1. Na on CdZnTe2(110): r2SCAN meta-GGA interface energy per unit area -2.91 J/m²
2. Mo3Si on AlP(001): r2SCAN meta-GGA interface energy per unit area 1.95 J/m²
3. Pt contact on ZnTe (110): r2SCAN meta-GGA interface energy per unit area 0.445 J/m²
4. Zn contact on SiGe (100): r2SCAN meta-GGA interface energy per unit area 0.821 J/m²
5. Mo on BAs(110): r2SCAN meta-GGA interface energy per unit area 1.84 J/m²
6. Eu on Ge(001): r2SCAN meta-GGA interface energy per unit area -1.93 J/m²
7. LaSi₂ contact on InAs (110): r2SCAN meta-GGA interface energy per unit area -0.315 J/m²
8. ScSi contact on Si (100), with In segregation: r2SCAN meta-GGA interface energy per unit area 1.09 J/m²
9. VSi2 on InAlP2(001): r2SCAN meta-GGA interface energy per unit area 1.43 J/m²
10. Tb contact on ZnS (110): r2SCAN meta-GGA interface energy per unit area -5.02 J/m²
11. Lu contact on BP (001): r2SCAN meta-GGA interface energy per unit area -0.769 J/m²
12. Mo₃Si contact on ZnSe (110): r2SCAN meta-GGA interface energy per unit area 1.88 J/m²
13. TaSi₂ contact on CdSe (0001̄): r2SCAN meta-GGA interface energy per unit area 1.57 J/m²
14. Tm contact on SiGe (100): r2SCAN meta-GGA interface energy per unit area -2.78 J/m²
15. PtGe contact on AlAs (001): r2SCAN meta-GGA interface energy per unit area 0.482 J/m²
16. Tm on GaP(001): r2SCAN meta-GGA interface energy per unit area -3.23 J/m²